{"compound": "NiCuAl2", "space_group": "P4/mmm", "system": "(110) surface, 8.2 Å film", "method": "DFT-r2SCAN", "surface energy γ [J m⁻²]": 1.48}
{"compound": "CuSnO2 (copper tin oxide)", "space_group": "P4mm", "system": "nanosheet, 2L", "method": "rev-vdW-DF2", "remark": "doubtful", "WF [eV]": 5.42}
{"compound": "ordered In0.25Ga0.75Sb", "space_group": "R3m", "system": "Hg_Ga center (site 2 of 3), 1 out of 12", "method": "revPBE+D3(BJ)", "remark": "doubtful: it includes the strain energy of another functional's geometry", "ΔE_sub [eV]": 0.88}
{"compound": "ordered Cs0.5K0.5TlO", "space_group": "P-1", "system": "Cs_i^× center, 36-atom supercell", "method": "DFT-r2SCAN", "computed widest band gap in the vicinity of the Fermi level [eV]": 1.635, "computed energy separation between the highest filled and lowest empty states [eV]": 0.000}
{"compound": "ordered MoS1.5Se0.5", "space_group": "P-3m1", "system": "Cl_S center (site 1 of 3), 1 out of 18", "method": "PET-OMat-S+D3(BJ) (machine-learned potential)", "ΔE_sub [eV]": 0.45}
{"compound": "BiScO2Se", "space_group": "Cmcm", "method": "DFT-r2SCAN", "harmonic mean of the directional hole effective masses [m_0]": 0.500, "highest Gamma-point phonon wavenumber of the calculated cell [1/cm]": 612.9}
{"compound": "SnPbSeS", "space_group": "C2", "method": "DFT (LDA)", "E_f [eV atom⁻¹]": -0.52}
{"compound": "niobia (Nb2O5)", "space_group": "Pmmn", "system": "(0 1 0)-oriented surface, film thickness 12.9 Å", "method": "DFT-PBE", "computed E_g^dir [eV]": 2.079, "lab value": "bulk Nb2O5 (orthorhombic, Pbam): band gap 3.5 eV"}
{"compound": "Ge2Sc2S5", "space_group": "P-3m1", "system": "nanosheet, 2L", "method": "DFT-HSE06", "computed energy gap [eV]": 1.41}
{"compound": "ordered Al0.75Ga0.25P0.75As0.25", "space_group": "Cm", "method": "DFT-PBEsol", "computed energy gap [eV]": 1.38}
{"compound": "GaAl2N3 (gallium aluminum nitride)", "space_group": "Cmc21", "system": "(1 0 0)-oriented surface, film thickness 14.1 Å", "method": "RPBE", "ionization potential (IP) [eV]": 5.72}
{"compound": "MnZnS2 (manganese zinc sulfide)", "space_group": "P4/mmm", "method": "PET-OMat-S (machine-learned potential)", "wavenumber of the lowest-lying optical phonon at the Brillouin zone centre (negative if imaginary) [1/cm]": 48.41}
{"compound": "SiGe", "space_group": "P-3m1", "system": "neutral Ge vacancy (next to 1 Ge and 3 Si), under -1.2% of biaxial strain in the (0001) plane, 32-atom cell, Si-rich", "method": "DFT-PBEsol", "ΔE_f [eV]": 2.78}
{"compound": "KFeSe2 (potassium iron selenide)", "space_group": "C2/c", "system": "V_Fe^× center, 32-atom cell, chemical potentials of the pure elements", "method": "MACE-MPA-0 (machine-learned potential)", "remark": "doubtful: it relaxed to a cell whose proportions differ from the given one's by over 8%", "ΔE_f [eV]": 1.29}
{"compound": "ordered Mg0.8Zn0.2O", "space_group": "R-3m", "system": "N_O center (site 3 of 3), 1 out of 20", "method": "DFT-r2SCAN", "remark": "doubtful: it includes the strain energy of another functional's geometry", "ΔE_sub [eV]": 5.36}
{"compound": "LaCu2Si2", "space_group": "I4/mmm", "system": "Pt substituting for Cu, 1 in 10", "method": "DFT-r2SCAN", "density of states within about 0.4 eV of the Fermi energy [states/eV per atom]": 0.291}